compound, symmetry, system, method, remark, result
hydroxylated m-HfO2(-111) (2.3 terminal OH and 2.3 μ-OH per nm²), -, "band of the O-H stretch of OH bonded to Hf (one mode per cell) at the reacting site before the step O-H* + WF6 → O-WF5* + HF, A_cell = 1.3 nm²", DFT-PBEsol, "not checked against measurements; rough, from few k-points", IR band intensity per simulation cell (sum over both field directions parallel to the surface) 9.9 km/mol
Al7ScN8, Cm, "carbon-on-aluminum substitution (C_Al), ordered-alloy cell, site 2a, N coordination number 4, mean interatomic distance to these N atoms 1.91 Å", DD-RSH-CAM, -, "nearest-neighbour C–N distance, charge state +1 1.38 Å; carbon displacement from the lattice site in the +1 charge state 0.67 Å; nearest-neighbour C–N distance, charge state -1 1.36 Å; carbon displacement from the lattice site in the -1 charge state 1.27 Å; nearest-neighbour C–N distance, charge state -2 1.44 Å; carbon displacement from the lattice site in the -2 charge state 1.15 Å"
GaN(10-10) surface without adsorbates, -, "neutral Be atom on Ga's site, lateral cell area of 1.32 nm²", HSE06-D3(BJ)//r²SCAN+rVV10, r2SCAN+rVV10 missed its lab check; a carrier lies partly on the slab's underside; may include the trapping of the dopant's carrier, "surface segregation energy referenced to layer 6, negative if favored -2.06 eV; ΔE_seg(L6→L2), negative for favourable segregation -0.78 eV; ΔE_seg from layer 6 to layer 3, negative when the atom prefers layer 3 -0.62 eV; fourth-layer segregation energy, referenced to the sixth layer, negative if favourable -0.32 eV"
amorphous phase of Si3N4, -, "reaction Si-N + HCl → Si-Cl + H-N of one molecule with one Si-N bond, lowest-lying among such bonds considered", r²SCAN on r²SCAN+rVV10 geometries, the same calculation in r2SCAN+rVV10 missed its lab check on reaction energies; a learned potential made the glass; the attacked bond doesn't fully break, "energy change on reaction, starting from the free gas and the gas-free glass (negative when favoured) 0.27 eV"